First-principles data

compound & symmetry & case & theory & remark & result \\
\hline
Ta2TiGe3C6 & P3m1 & - & HSE06 & - & density of states within about 0.4 eV of the Fermi level 0.245 states/eV per atom \\
Ti$_6$AlGa$_2$N$_3$ & #12 & C2/m chemical order, 33% hetero-pairs & HSE06 & - & density of states within about 0.4 eV of the Fermi level 0.318 states/eV per atom \\
Ca3FeRuO8 & R3m & - & r2SCAN & - & density of states within about 0.4 eV of the Fermi level 0.349 states/eV per atom; spin polarisation near the Fermi level 2.59 %; largest spin moment on one atom 2.804 μB \\
ZrNb3Se8 & R-3m & - & HSE06 & - & density of states within about 0.4 eV of the Fermi level 0.360 states/eV per atom \\
Ba7Sb3N2 & I4/mmm & at 4.5 GPa & PBEsol & - & density of states within about 0.4 eV of the Fermi level 0.439 states/eV per atom \\
Mg$_3$HfTi$_2$Ag$_6$ & #65 & +1% axial strain in the [100] direction & HSE06 & - & density of states within about 0.4 eV of the Fermi level 0.436 states/eV per atom; spin polarisation near the Fermi level 9.07 %; largest spin moment on one atom 1.194 μB \\
CoIn$_3$ & #136 & +1.5% axial strain in the [110] direction & optPBE-vdW & doubtful: the average over energy may be far from the value at the Fermi level itself, and can even change the other way & density of states within about 0.4 eV of the Fermi level 0.465 states/eV per atom \\
Sc8Ge4TeSe3 & R-3m & on the lattice of Sc8Si4TeSe3 & WC & - & density of states within about 0.4 eV of the Fermi level 0.257 states/eV per atom \\
RhIn$_2$ & #140 & - & BLYP & - & density of states within about 0.4 eV of the Fermi level 0.564 states/eV per atom; shear modulus (Hill average) 25.88 GPa; Young's modulus (Hill average) 66.29 GPa; elastic constant C11 81.67 GPa; elastic constant C12 46.26 GPa; elastic constant C13 24.76 GPa \\
Pt2NiAgCo8 & P2/m & -2% uniaxial strain along [010] & PBEsol & - & density of states within about 0.4 eV of the Fermi level 1.077 states/eV per atom; spin polarisation near the Fermi level -63.69 %; largest spin moment on one atom 1.764 μB; energy relative to the unstrained cell 1.891 meV/atom; uniaxial stress, positive in tension -2.577 GPa \\
GaVSe$_4$ & #30 & - & LDA & - & density of states within about 0.4 eV of the Fermi level 0.588 states/eV per atom \\
MoCo$_2$Al & #225 & magnetic ordering: 90° spiral & LDA & - & density of states within about 0.4 eV of the Fermi level 1.248 states/eV per atom; largest spin moment on one atom 0.656 μB \\
Ti$_4$GeN$_2$ & #63 & +3% [100] uniaxial strain, lateral dimensions fixed & r2SCAN & - & density of states within about 0.4 eV of the Fermi level 0.472 states/eV per atom; energy relative to the unstrained cell 10.32 meV/atom; uniaxial stress, positive in tension 8.859 GPa \\
Re$_4$CrSi$_3$ & #140 & - & SCAN & - & density of states within about 0.4 eV of the Fermi level 0.729 states/eV per atom \\
Ru$_4$CoIr$_7$ & #5 & - & LDA & - & density of states within about 0.4 eV of the Fermi level 0.977 states/eV per atom \\
Ba$_8$Cu$_3$Pd$_3$Zn$_2$ & #1 & - & HSE06 & - & density of states within about 0.4 eV of the Fermi level 0.584 states/eV per atom \\
C4H12AuN2O6 & C2/c & on the lattice of C4H12CuN2O6 & HSE06+D3(BJ) & doubtful: the cell isn't fully relaxed & density of states within about 0.4 eV of the Fermi level 0.110 states/eV per atom \\
MnPt$_9$Au$_2$ & #123 & +1.5% isotropic strain within the (100) plane & OFR2 & - & density of states within about 0.4 eV of the Fermi level 0.939 states/eV per atom; spin polarisation near the Fermi level 5.60 %; largest spin moment on one atom 3.851 μB \\
Hf$_2$Nb$_3$MoN$_6$ & #38 & -3% isotropic strain within the (001) plane & r2SCAN+SOC & - & density of states within about 0.4 eV of the Fermi level 0.334 states/eV per atom \\
NiSi & #5 & - & LAK & - & density of states within about 0.4 eV of the Fermi level 0.360 states/eV per atom \\
Pd$_4$In$_3$Sn$_3$ & #6 & - & r2SCAN & - & density of states within about 0.4 eV of the Fermi level 0.348 states/eV per atom; energy relative to the P2/c order -4.428 meV/atom \\
Nb$_{11}$Mo & #71 & - & r2SCAN+SOC & - & density of states within about 0.4 eV of the Fermi level 1.289 states/eV per atom \\
W$_5$Mo$_7$ & #10 & - & r2SCAN & doubtful & density of states within about 0.4 eV of the Fermi level 0.499 states/eV per atom \\
TiWS$_2$Se$_2$ & #164 & - & rVV10 & - & density of states within about 0.4 eV of the Fermi level 0.306 states/eV per atom \\
PuIn$_3$ & #221 & - & PBEsol & - & density of states within about 0.4 eV of the Fermi level 1.557 states/eV per atom \\
AlGa$_3$Sn$_4$Te$_4$ & #6 & - & r2SCAN+rVV10 & - & density of states within about 0.4 eV of the Fermi level 0.091 states/eV per atom \\
MnRu$_2$Ga & #166 & -1.5% isotropic strain within the (10$\bar{1}$0) plane & r2SCAN & - & density of states within about 0.4 eV of the Fermi level 0.497 states/eV per atom; largest spin moment on one atom 3.002 μB; energy relative to the unstrained cell 8.987 meV/atom; mean in-plane stress, positive in tension -7.518 GPa \\
Ba$_3$Fe$_2$CuO$_8$ & #47 & - & PBEsol & - & density of states within about 0.4 eV of the Fermi level 0.274 states/eV per atom; spin polarisation near the Fermi level -31.03 %; largest spin moment on one atom 2.923 μB \\
V$_{11}$Mn & #71 & - & HSE06 & - & density of states within about 0.4 eV of the Fermi level 1.117 states/eV per atom \\
TiNb$_3$O$_8$ & #164 & - & LDA & - & density of states within about 0.4 eV of the Fermi level 0.798 states/eV per atom; largest spin moment on one atom 0.000 μB; spin polarisation near the Fermi level 16.77 % \\
Ge$_9$Si$_2$C & #156 & - & PBEsol+D3(BJ) & - & density of states within about 0.4 eV of the Fermi level 0.100 states/eV per atom \\
Fe$_5$Al$_6$ & #71 & - & r2SCAN & - & density of states within about 0.4 eV of the Fermi level 0.658 states/eV per atom; spin polarisation near the Fermi level -40.22 %; largest spin moment on one atom 2.179 μB \\